Computed values

With RPBE//rev-vdW-DF2, we obtain for the reaction Mo(CH2CHCH2)Cp(CO)2* → Mo(CH2CHCH2)(CO)2* + (Cp)* on Mo(110) precovered with 2.9 CH2CHCH2 per nm² (1.75 nm² cell) (remark: the layer rearranges into a higher form than its reference, and a lower one may exist; the search may have missed a lower arrangement of the layer; a lower path may have been missed; only an estimate, as no saddle converged; DFT didn't follow the whole path) an E<sub>a</sub>,app (from the gas-phase reactant) of 3.29 eV.
Calculations on F on As's site in zinc-blende GaAs (space group F-43m) with r2SCAN yield a Bader charge on F for defect charge state q = +2 of -0.79 e and a Bader charge on F for defect charge state q = 0 of -0.83 e.
With r2SCAN, we obtain for a Ga atom (bonded to 4 O; 3.76 Å from the defect) at interstitial H (charge -1; as H on metal; nearest metals In at 1.8 Å, In at 1.9 Å, Zn at 2.8 Å, Zn at 3.0 Å and Zn at 3.3 Å) in low-density amorphous InGaZnO<sub>4</sub> (5.24 g/cm³) (remark: not checked against measurements; a learned potential made the glass; usually not the lowest form at this charge; includes a lasting rearrangement of the glass; without the cell's charged background, about 0.2 eV higher per unit of positive charge; with the core hole its sign may differ) an initial-state Ga 1s core-level binding energy shift relative to the Ga average in the defect-free film of -0.28 eV and an initial-state ΔBE(Ga 1s) vs. the same atom without the defect of -0.18 eV.
Calculations on the reaction Ru(acac)* → Ru* + acac* on Ru(10-11) (acac: acetylacetonate) with rev-vdW-DF2 (remark: this method puts whole depositions too far uphill; close to its periodic image, so may depend on the cell's size) yield an energy change of the surface reaction, each species adsorbed on its own of -0.29 eV.
With transition-state theory on rev-vdW-DF2//r2SCAN+rVV10, we obtain for MoO2Cl2 adsorbed on a full inhibitor layer of (dimethylamino)trimethylsilane (bound by SiMe3(NMe2) + H* → SiC3H9* + C2H7N; 2.7 per nm²), less one molecule per cell, on amorphous Al2O3 with 7.2 OH per nm² (1.11 nm² cell) (remark: not checked against measurements; one patch of a glass that a learned potential made; the slab has a lower form; with estimated vibrations) a molecular desorption activation energy from the local Arrhenius slope at 400 °C of 1.25 eV, a log10 of the rate coefficient for molecular desorption in s⁻¹ at 250 °C of 5.3, a log10 of the rate coefficient for molecular desorption in s⁻¹ at 400 °C of 8.0 and a log10 of the rate coefficient for molecular desorption in s⁻¹ at 550 °C of 9.7.
With optB88-vdW//rev-vdW-DF2, we obtain for the reaction Ni(iPr-dad)* → Ni* + iPr-dad* on Ni(111) (iPr-dad: 1,4-diisopropyl-1,4-diazabutadiene) (remark: this method puts whole depositions too far uphill) an energy change of the surface reaction, each species adsorbed on its own of 0.46 eV.
With scalar-relativistic LDA, we obtain for an isolated pair of neutral Ar and Ag atoms (lowest electronic state found, classical scattering by the repulsive part of the potential, by centre-of-mass energy) (remark: not checked against measurements) a momentum transfer cross-section σ<sub>mt</sub> at a collision energy of 100 eV of 3.97 Å², a momentum transfer cross-section σ<sub>mt</sub> at a collision energy of 300 eV of 2.43 Å², a momentum transfer cross-section σ<sub>mt</sub> at a collision energy of 1000 eV of 1.32 Å² and a momentum transfer cross-section σ<sub>mt</sub> at a collision energy of 3000 eV of 0.645 Å².
Calculations on an In atom (neighbours O at 2.05, 2.09, 2.13, 2.18 and 2.39 Å; nearest metal Ga at 3.14 Å; 2.39 Å from the defect) at an O vacancy (charge +1; the missing O was bonded to 2 In, 1 Ga and 1 Zn; nearest metals In at 1.9 Å, Zn at 2.2 Å, In at 2.4 Å, Ga at 2.6 Å and Ga at 3.7 Å) in amorphous In-Ga-Zn-O (In:Ga:Zn = 2:3:1) with HSE06 on r2SCAN geometries (remark: a learned potential made the glass; it may ionize in a larger cell; this form is never the stable one in HSE06) yield a N<sub>s</sub>↑ − N<sub>s</sub>↓ in the atom's PAW sphere of 0.003 electrons, a p-electron spin moment of the atom within its PAW sphere of 0.000 electrons and a spin-up minus spin-down d occupation in the atom's PAW sphere of 0.000 electrons.
With rev-vdW-DF2//r2SCAN+rVV10, we obtain for the etch step (*Si)2(*SiH)Si(OH) + HF(g) → (*Si)2SiF(OH) + *SiH2 (HF breaking the Si-Si dimer bond) on (2×1)-reconstructed Si(100) with OH/H-capped dimers (one of each per dimer), every OH on the same side of the row (surface area of 1.18 nm² per cell) (remark: not checked against measurements) an adsorption energy before reaction (negative if bound) of -0.70 eV and a reaction energy ΔE<sub>r</sub> from the isolated reactants to the product of -1.35 eV.
With RPBE//rev-vdW-DF2, we obtain for the dissociation of adsorbed CO<sub>2</sub> into adsorbed CO and O on O-precovered Rh(211) (15.0 O atoms per nm²) (in-plane cell area 1.07 nm²) (remark: an adsorbed state may be short-lived; the barrier may be too high, as the path starts above the reactants' lowest state; the layer rearranges into a higher form than its reference, and a lower one may exist; the search may have missed a lower arrangement of the layer) an E<sub>TS</sub> − E(separately adsorbed products) of 0.63 eV.
With HSE06, we obtain for a Zr atom (bonded to 6 O at 2.00 to 2.73 Å; 1.8 Å from the defect's centre; 1.3 Å into the orthorhombic Hf0.5Zr0.5O2 from the interface) at an O vacancy (charge 0; 0.4 Å into the orthorhombic Hf0.5Zr0.5O2 from the interface) in a stack of orthorhombic Hf<sub>0.5</sub>Zr<sub>0.5</sub>O<sub>2</sub>(100)/amorphous SiO<sub>2</sub> stack (remark: one small model of the interface; the alloy is an ordered stand-in) an IAO atomic charge of zirconium in the electronic ground state of 1.22 e.
With scalar-relativistic MP2, we obtain for an isolated pair of neutral Na and Ni atoms (lowest electronic state found, relative to the separate atoms) (remark: not checked against measurements) an interatomic potential at 0.45 Å of 823.4 eV, an interatomic potential at 0.5 Å of 599.9 eV, an interatomic potential at 0.6 Å of 340.2 eV, an interatomic potential at 0.7 Å of 206.5 eV, an interatomic potential at 0.8 Å of 128.0 eV and an interatomic potential at 0.9 Å of 78.32 eV.
Calculations on a slab model of the orthorhombic Pbcn Hf<sub>0.5</sub>Zr<sub>0.5</sub>O<sub>2</sub> (010) surface (free-standing, 6 cation layers) (Miller indices referred to a 4.9 × 5.7 × 5.2 Å cell, alternating Hf and Zr planes, 2 H<sub>2</sub>O adsorbed per 26 Å² cell on each surface) with r2SCAN+rVV10 (remark: not checked against measurements; it may have no barrier to the lower form; sensitive to the arrangement of H; only metastable) yield a ⟨d(OH–cation)⟩ for OH shared by 2 cations (higher-vacuum-level surface) of 2.14 angstrom, an atoms-in-molecules (AIM) charge averaged over OH species bonded to 2 cations on the face with the higher-lying vacuum level of -0.70 e, an avg. bond length of H<sub>2</sub>O bound to 1 cation (higher-E<sub>vac</sub> face) of 2.31 angstrom and a ⟨q<sub>Bader</sub>⟩ for H<sub>2</sub>O coordinated by 1 cation on the higher-E<sub>vac</sub> surface of 0.01 e.
Calculations on Ru_4/θ-TaN(0001)-Ta (clean surface, Ta-terminated) (most stable configuration found, no reaction with the surface) with RPBE (remark: the same calculation in r2SCAN+rVV10 missed its lab check; a larger cell may hold a lower, longer shape) yield a binding energy per atom relative to isolated adatoms (positive = bound) of -0.36 eV, an energy to remove one atom from the cluster as an isolated adatom of -0.51 eV, a ΔE per atom relative to bulk metal of -0.19 eV, an average binding energy per atom of the supported cluster, free-atom reference (positive = bound) of 6.17 eV and an energy to split into supported clusters of 2 and 2 atoms of -0.51 eV.
Calculations on the reaction NH2* + H* → NH3(g) (recombinative desorption) at two neighbouring top atoms (Ga-NH2 and Ga-H) on otherwise H-terminated GaN(0001) with one Al atom substituted at the nearest equivalent top-layer site not bonded to the reaction site (three-quarters of the surface atoms H-terminated, A = 1.05 nm² per cell) with r2SCAN+rVV10 (remark: the surface rearranged as it relaxed) yield a d(N–H) at the TS (bond formed) of 1.42 angstrom, a TS bond length of the Ga–H bond that is cleaved of 1.82 angstrom, a TS bond length of the Ga–N bond that is cleaved of 1.93 angstrom and a lower bound on the TS imaginary frequency of 1207 cm^-1.
Calculations on gaseous HCHO (name: formaldehyde) with B2GP-PLYP-D3(BJ)//ωB97X-D3(BJ) yield a vertical ionization energy of 10.93 eV and an adiabatic ionization energy of 10.84 eV.
Calculations on an In atom (bonded to 6 O at 2.06 to 2.34 Å) in amorphous In-Ga-O with In:Ga = 3:1 (defect-free quenched configuration #4) with r2SCAN (remark: such values missed their lab check, which had only other elements; a learned potential made the glass) yield a ¹¹⁵In quadrupole coupling C_Q (eQV_zz/h) of -140 MHz and an EFG asymmetry parameter η of 0.76.
With r2SCAN+rVV10, we obtain for ZnEt2 adsorbed on Ir(111), with a quarter layer of O in fcc hollows (2×2) (coverage 0.98 per nm², reacted: split into ZnC2H5 (on Ir) and C2H5 (on Ir), 1 Zn-C bond opened) a net Bader charge of the original adsorbate species of 0.37 e and a change in work function on adsorption (ΔΦ) of -0.54 eV.
With RPBE//rev-vdW-DF2, we obtain for CH<sub>2</sub>NHC on Ni-terminated δ-Ni<sub>2</sub>Si(100), axes b < a < c (remark: the same calculation in rev-vdW-DF2 missed its lab check) a formation energy (gas-phase references: CH<sub>4</sub>, NH<sub>3</sub>, H<sub>2</sub>) of 4.44 eV.
With ωB97M-V/SMD//B3LYP-D4, we obtain for the Si(NH<sub>2</sub>)<sub>3</sub>-NH<sub>2</sub> + HCl reaction in water (Si–N bond breaking, silicon nitride cluster model) (reactants plus 3 explicit H2O, preformed etchant complex conc. 1 M, direct non-adduct route) (remark: this method missed its lab check) a ΔE<sub>elec</sub> of the reactant complex vs. separated reactants of -95.9 kJ mol⁻¹, an electronic energy of the transition state relative to the separated reactants (Si-Cl forms and Si-N breaks) of -40.6 kJ/mol and a ΔE<sub>elec</sub> of the product complex vs. separated reactants of -118.1 kJ mol⁻¹.
Calculations on the aqueous cleavage of the Hf-N bond of Hf(OH)3-NHHf(OH)3 (a cluster model of the oxidised surface of a nitride of Hf) by H2O2 (keeping its O-O bond) (3 further explicit waters, etchant at 1 mol/L, a path on which the metal first binds the new group) with ωB97M-V/SMD//B3LYP-D4 (remark: this method missed its lab check; the change with temperature is unreliable; the metal has fewer neighbors than in many solids, so may react far more easily than its film; the metal may hold too few waters; ωB97M-V's barriers on metals are below measured ones; forms with a further bridge, which can be much lower, were left out) yield an activation free energy at 80 °C (largest rise from the reactants or any earlier minimum) of 61.9 kJ mol⁻¹ and a log10 of the pseudo-first-order Eyring rate constant per bond in s⁻¹ at 80 °C and 1 mol/L etchant of 3.7.
With PBEsol on rescaled r2SCAN geometries, we obtain for a pair of substitutional silicon (replacing copper) and interstitial oxygen atoms in copper (Cu) (space group Fm-3m) (108-site supercell, pair separation 4.02 Å, 1 common host neighbor, O coordinated by 6 Cu) (remark: not checked against measurements) a binding energy E<sub>b</sub> (positive values indicate an attractive interaction) of 0.012 eV.
With LDA, we obtain for Al-substituted polar orthorhombic ZrO<sub>2</sub> with Al on 6.25% of cation sites and 1.56% of the O sites vacant to compensate it ((001) layer strained biaxially by 0%, random alloy modelled by a single Zr<sub>30</sub>Al<sub>2</sub>O<sub>63</sub> SQS, no domain walls, long axis as 1 and polarization direction as 3, fluorite taken as the nonpolar reference) (remark: not checked against measurements) a piezoelectric constant e<sub>33</sub> of -1.50 C/m2, a piezoelectric constant e<sub>31</sub> of -0.88 C/m2, a piezoelectric constant e<sub>32</sub> of -1.73 C/m2, a piezoelectric constant e<sub>15</sub> of -0.17 C/m2 and a piezoelectric constant e<sub>24</sub> of 1.04 C/m2.
Calculations on HF-mediated Ge–Si bond hydrolysis in GeH<sub>2</sub>(SiH<sub>3</sub>)–SiH<sub>3</sub> (SiGe cluster model) in water (extra explicit H2O: 3, etchant: 1 mol/L, pathway: direct, no adduct) with r2SCAN-D4/SMD//B3LYP-D4 (remark: this method missed its lab check) yield a relative Gibbs energy of the pre-reactive complex (25 °C, separated reactants as zero) of 29.6 kJ mol⁻¹, a Gibbs energy of the transition state relative to the separated reactants (Si-F forms, Ge-O forms, Ge-Si breaks and H transfer, 25 °C) of 177.2 kJ/mol and a relative free energy of the product complex (PC) at 25 °C, with the sum of the isolated reactants set to zero of 36.3 kJ mol⁻¹.
Calculations on Y-substituted polar orthorhombic ZrO<sub>2</sub> with Y on 6.25% of cation sites and 1.56% of the O sites vacant to compensate it ((111) thin film under +1% biaxial strain, one quasirandom Zr<sub>30</sub>Y<sub>2</sub>O<sub>63</sub> supercell) with r2SCAN+rVV10 yield a cell volume per cation of 34.64 Å3, a ⟨δ<sub>polar</sub>⟩ of the anions from fluorite sites of 0.257 angstrom and an average in-plane normal stress, (σ<sub>1</sub> + σ<sub>2</sub>)/2, tension positive of 3.3 GPa.
With transition-state theory on r2SCAN+rVV10, we obtain for the reaction Sn (second layer) + Ge (top layer) → Sn (top layer) + Ge (second layer) (direct exchange between the top two layers; the two bonded atoms swap places directly, with no adatom or vacancy to help) on clean Si(001)-2×1, with its top layer of Ge (2.36 nm² cell) (remark: not checked against measurements; a bare dimer is flat rather than buckled in some state) a log10 of the rate constant in s⁻¹ at 400 °C of 4.4, a log10 of the rate constant in s⁻¹ at 600 °C of 6.4, a log10 of the rate constant in s⁻¹ at 800 °C of 7.7 and a log10 of the rate constant in s⁻¹ at 1000 °C of 8.6.
Calculations on the etch step (*Ge)2(*SiF)GeF → the surface without it + GeF2(g) (GeF2 leaving, with its neighbour's F) on Si<sub>0.5</sub>Ge<sub>0.5</sub>(100)-2×1 capped with one F per dimer atom (surface area of 1.22 nm² per cell) with r2SCAN+rVV10 (remark: this method missed its lab check on barriers; for the first to leave a perfect terrace; one random arrangement of the alloy) yield a reaction barrier of 4.01 eV, a reverse reaction barrier with an intermediate as the initial state of 0.77 eV and an overall barrier height with desorption, max(E<sub>j</sub> − E<sub>i</sub>) for state j after state i of 4.56 eV.
Calculations on the gas-phase dissociation TeCl4 → TeCl3 + Cl with r2SCAN-D4//ωB97X-D3(BJ) (remark: not checked against measurements) yield a D_0 of 2.48 eV.
Calculations on a C atom (in a molecule with no bond to the surface; bonded to 3 H and N; one of 3 alike) of intact adsorbed NMe3 on amorphous SiO<sub>2</sub> surface with OH at an areal density of 4.1 nm⁻² (surface coverage 0.69 nm⁻²) with r2SCAN ΔSCF on r2SCAN+rVV10 geometries (remark: not checked against measurements; one small patch, and a learned potential made the glass; the surface is metastable, as it has a lower form; at best metastable, as a reacted form is lower) yield a core-level C 1s binding-energy shift (relative to C bonded to 3 H and N in gaseous NMe3) of 0.58 eV, an initial-state part of the C 1s shift (relative to C bonded to 3 H and N in gaseous NMe3) of 1.18 eV and a final-state (screening) part of the C 1s shift (relative to C bonded to 3 H and N in gaseous NMe3) of -0.60 eV.
With HSE06 ΔSCF, we obtain for an O atom (bonded to 2 Ga at 1.82 to 1.92 Å and 1 In at 2.18 Å; 5.1 Å into the amorphous InGaZnO4 from the interface) in a stack of non-crystalline SiO<sub>2</sub> layer over a non-crystalline InGaZnO<sub>4</sub> underlayer (remark: atoms' shifts narrowly missed their lab check; one small model of the interface) an O 1s chemical shift from the average binding energy in the bulk-like region of the amorphous InGaZnO<sub>4</sub> of -0.16 eV.
With scalar-relativistic r2SCAN, we obtain for a neutral He atom interacting with a neutral Ca atom in vacuum (lowest-energy electronic state found) an energy of the next electron configuration found above the lowest at 0.25 Å separation of 0.74 eV, an energy of the next electron configuration found above the lowest at 0.3 Å separation of 0.89 eV, an energy of the next electron configuration found above the lowest at 0.35 Å separation of 0.95 eV, an energy of the next electron configuration found above the lowest at 0.4 Å separation of 0.91 eV, an energy of the next electron configuration found above the lowest at 0.45 Å separation of 0.78 eV and an energy of the next electron configuration found above the lowest at 0.5 Å separation of 0.56 eV.
With PBEsol, we obtain for In<sub>4</sub>NiLa (space group Cmcm) (r2SCAN cell and atomic positions, with b > c > a) a G/A (ballistic) across (111) of 0.429 ×10¹⁵ S/m².